compound	space group	functional	remark	formation energy [eV/atom]
AlAsGeSe	#156	RPA@r²SCAN	-	-0.50
AgNaS	#67	MACE-MPA-0 (machine-learned potential)	-	-0.63
LiRbHgTe	F-43m	GGA-PBEsol	-	-0.56
AgLaCaSe3	#11	GGA-PBEsol	-	-1.54
Ag2Rb3I5	#71	DFT-LDA	doubtful: it includes the strain energy of another functional's geometry	-1.18
InB3P3As	P3m1	r²SCAN	-	-0.07
ZrTiGe	#139	r²SCAN-L	doubtful: it includes the strain energy of another functional's geometry	-0.45
AgBa2	#140	r²SCAN	-	-0.14
SnCaAu2Se2Te2	#5	DFT-LDA	doubtful: it includes the strain energy of another functional's geometry	-0.43
ordered BaPtZn0.75Cd0.25	#44	BEEF-vdW	-	-0.71
TlAu2Sb	R-3m	GGA-PBEsol	-	0.02
InSbS	#11	vdW-DF2	-	-0.42
wolframite-type indium orthoniobate	-	OFR2	-	-2.38
Co2AgBO4	#121	GGA-PBEsol	not the ground state	-1.06
Li2MgSnSe4	I-4	SevenNet-l3i5 (machine-learned potential)	-	-0.95
CuPdHf	#129	HSE	-	-0.59